Simulation summary

At the HSE06 level, Li3BiBr6 [#146] shows a calculated energy band gap of 4.23 eV.
At the r2SCAN+rVV10 level, Rb2K2I [P4/mmm] shows a magnetic moment of 0.00 μB per atom.